First-principles data

DFT-r2SCAN predicts that RaPd₂ in Fd3̄m has a heat of formation of -0.5 eV atom⁻¹.